Calculated properties

NbCoNiAl (space group F-43m), +2% uniaxial strain along [111], other dimensions held by r2SCAN meta-GGA → near-Fermi-level density of states (DOS, window half-width ≈ 0.2 eV) 0.685 states/eV per atom, average Fermi velocity 2.926 10⁵ m/s, spin polarization ratio near the Fermi energy -50.08 %, largest on-site spin moment 1.485 μB, strain energy per atom 5.431 meV per atom, uniaxial tensile stress (negative in compression) 6.353 GPa
YP$_{5}$ (space group P2$_{1}$/m, No. 11), uniaxial [010] strain of +1.6% by HSE06 hybrid DFT → volume per atom 20 Å³/atom
CdMg4S2Se3 (space group R3m) by r2SCAN meta-GGA (remark: without LO-TO splitting) → ω$_{max}$(Γ) 388 cm^-1
Ga$_{2}$SrO$_{4}$ (space group P2$_{1}$/m, No. 11) by HSE06+BSE → index of refraction at 589 nm (excitons included) 1.979
CuC2NH2Br (space group P-1) by HSE06+D3(BJ) → lowest zone-center optical phonon frequency (negative if imaginary) 46.20 cm^-1
CdZn2SeTe2 (space group P3m1) by HSE03 → calculated VBM–CBM gap 0.9 eV
ZnNaRbS$_{2}$ (space group C2/c, No. 15), under +5.4% shear between [010] and [100] by DFT (PBEsol) → strain energy per atom 3.020 meV per atom, shear stress τ 0.713 GPa
Mo$_{3}$S$_{3}$Se$_{2}$Te (space group P3m1, No. 156) by rVV10 → ΔH$_{f}$ -0.7 eV/atom
RuRh$_{3}$ (space group Pm$\bar{3}$m, No. 221) by HSE06 hybrid DFT (remark: without LO-TO splitting) → ω$_{max}$(Γ) 229 cm^-1
La4Ti2MgZnN2 (space group I4/mmm) by DFT (PBEsol) → magnetic moment 0.2 μ_B/atom
RbH2PO3S (space group Cm), on the lattice of KH2PO3S by r2SCAN50 → calculated smallest direct gap 8.997 eV
Ca5NbO6 (space group C2/m), -1.2% uniaxial strain along [100] by HSE06 hybrid DFT → volume per atom 13 Å³/atom
LiBrF$_{4}$ (space group I$\bar{4}$, No. 82) by r2SCAN meta-GGA → ΔH$_{f}$ -1.7 eV/atom
zinc-blende Si$_{0.5}$Ge$_{0.5}$, -1.2% equibiaxial strain in (110) by Tersoff (force field) → strain energy per atom 3.749 meV per atom, avg. in-plane stress (+ = tension) -2.395 GPa
Ga$_{4}$As$_{2}$BiP (space group I$\bar{4}$, No. 82), +1.6% equibiaxial strain in (110) by GFN1-xTB (tight binding) → lowest zone-center optical phonon frequency (negative if imaginary) 49.26 cm^-1
ordered In$_{0.5}$Ga$_{0.5}$N (space group R$\bar{3}$m, No. 166), at 1.5 GPa by r2SCAN meta-GGA → length of lattice vector a 3.136 Å, cell parameter along the c axis 15.44 Å, ρ 8.053 g/cm³, mean nearest-neighbour (NN) spacing 2.188 Å, smallest first-neighbour distance of indium 2.293 Å, distance from In to its farthest first-shell neighbor 2.293 Å
AlInPAs (space group Pmm2, No. 25) by DFT (PBEsol) (remark: without LO-TO splitting) → ω$_{max}$(Γ) 399 cm^-1
Ir$_{2}$LaB$_{2}$N (space group I4/mmm, No. 139), uniaxial [001] strain of +0.8% by HSE03 → calculated VBM–CBM gap 0.0 eV
GaAl5Sb6 (space group C222) by HSE06 hybrid DFT → calculated VBM–CBM gap 1.6 eV
Ag$_{2}$SCl$_{6}$ (space group C2/m, No. 12) by r2SCAN meta-GGA → ΔH$_{f}$ -0.4 eV/atom
FeAsSiO (space group P4mm, No. 99) by r2SCAN meta-GGA (remark: not the ground state; doubtful: the run may have ended in a false, metastable or unconverged electronic or spin state; without LO-TO splitting) → ω$_{max}$(Γ) 571 cm^-1
HfGa$_{2}$MgO$_{6}$ (space group R3, No. 146) by r2SCANh+SOC → calculated VBM–CBM gap 5.3 eV
MgZr$_{2}$ScN (space group P4/mmm, No. 123) by DFT (PBEsol) → volume per atom 18 Å³/atom
Ti2HfBi (space group P4/mmm) by HSE06 hybrid DFT → ΔH$_{f}$ -0.1 eV/atom
TaNbS$_{3}$Te (space group P3m1, No. 156) by rVV10 → ΔH$_{f}$ -0.9 eV/atom
Li$_{5}$H$_{4}$F (space group R$\bar{3}$m, No. 166) by r2SCAN+D3(BJ) → lowest zone-center optical phonon frequency (negative if imaginary) 147.7 cm^-1, one-third of the trace of the high-frequency dielectric tensor 3.327, isotropically averaged refractive index n(λ → ∞) 1.824, birefringence Δn (n$_{e}$ − n$_{o}$) -0.070
Fr2AgAsCl6 (space group Fm-3m), +2.4% biaxial strain in the (001) plane by DD-RSH-CAM → calculated VBM–CBM gap 3.0 eV
Mn$_{2}$SrC$_{2}$ (space group I4/mmm, No. 139) by r2SCAN meta-GGA → length of lattice vector a 3.477 Å, cell parameter along the c axis 11.12 Å, ρ 5.471 g/cm³, mean nearest-neighbour (NN) spacing 2.201 Å
Sn$_{3}$RhLa (space group I4mm, No. 107) by rMS-RPBEl → volume per atom 25 Å³/atom
AlKCs$_{2}$Cl$_{6}$ (space group Fm$\bar{3}$m, No. 225) by HSE06 hybrid DFT → calculated smallest direct gap 6.044 eV
ZrSrSe$_{2}$ (space group P6$_{3}$/mmc, No. 194) by r2SCAN meta-GGA → near-Fermi-level density of states (DOS, window half-width ≈ 0.2 eV) 0.220 states/eV per atom
NbSc$_{2}$NaO$_{6}$ (space group R3, No. 146) by DFT (PBEsol) → compression modulus 133 GPa